First-principles data

* Li3Mn2NiP3 (space group P4/nmm), double counting: fixed, kelvin: 600: PBEsol+DMFT at 600 K with a fixed double counting percentage of magnetic-ion-derived states at the poorer edge of the DMFT gap Eg, reported as 0 if Eg is zero or set by a wide band 0.0 %
* SrFeSi (space group P4/nmm), double counting: fixed, kelvin: 600: PBEsol+DMFT at 600 K with a fixed double counting percentage of magnetic-ion-derived states at the poorer edge of the DMFT gap Eg, reported as 0 if Eg is zero or set by a wide band 0.0 %